Within PBEsol, monoclinic CoNi$_4$Si$_{10}$ [C2/m] is found to have a mean density of states in a window of roughly ±0.4 eV centred on E$_F$ of 0.234 states/eV per atom.